Compound; Symmetry; System; Functional; Remark; Result
(001) Ga4SiO8 surface; C2/m; 15.1 Å film; MACE-MPA-0 (machine-learned potential); -; surface energy per unit area 1.2 J/m^2
Pt5Cu3; R-3m; -; PET-OMat-S (machine-learned potential); -; incompressibility 218 GPa
B2 VRu; Pm-3m; Ge substituting for V, 25% Ge; PBEsol+DMFT; -; "largest persistent d-electron local moment in the paramagnet 0.516 μB; largest instantaneous d-shell moment m_inst 1.891 μB"
ordered Mg0.4Zn0.6S; C2; -; PBEsol; -; "G_VRH 25.94 GPa; modulus of elasticity (Hill average) 69.20 GPa; Poisson's ratio (Voigt–Reuss–Hill average) 0.334; longitudinal sound speed in the polycrystalline material 5.631 km/s; shear sound speed (polycrystalline) 2.812 km/s; Debye temperature ΘD from the average sound velocity 343.2 K"
(11-20) B4P3As surface; P3m1; 8.1 Å film; optPBE-vdW; doubtful: it includes the strain energy of another functional's geometry; surface energy per unit area 1.6 J/m^2
Sn5O6; P21/c; F-for-O substitution (FO) (site 2 of 3), 1 in 24; rVV10; doubtful: the moment doesn't fit the electron count, so bands are partly filled on this k-mesh; "total spin magnetic moment of the cell 0.556 μB; highest spin magnetic moment among all atomic sites 0.033 μB"
GeSiCSn; Pm; -; HSEsol; -; density of electronic states g(E) within roughly 0.4 eV on either side of the Fermi level 0.108 states/eV per atom
ReIr4; I4/m; -; LAK; -; density of electronic states g(E) within roughly 0.4 eV on either side of the Fermi level 0.803 states/eV per atom
(100) Ti3Sn2N5 surface; C2/m; 10.0 Å film; PBEsol; -; workfunction 3.8 eV
Ti5Co; P63/mmc; neutral Co-site vacancy (VCo), 36-atom cell; r2SCAN; -; "avg. 1NN radial relaxation around the defect (+ outward, − inward) -0.114 Å; displacement d_max of the most displaced host atom 0.522 Å"
BaAu2; I41/amd; -; PBEsol; -; density of electronic states g(E) within roughly 0.2 eV on either side of the Fermi level 0.410 states/eV per atom
Al5InGa6O18; P1; -; r2SCAN; -; E_form -2.5 eV atom⁻¹